* AuIn6Sn2 in P-62m, No. 189: DFT-r2SCAN interband ε2 (3 eV) 8.3, interband ε2 (5 eV) 2.1
* Sc6InAl in P4/mmm: DFT-r2SCAN interband ε2 (3 eV) 8.3, interband ε2 (5 eV) 6.0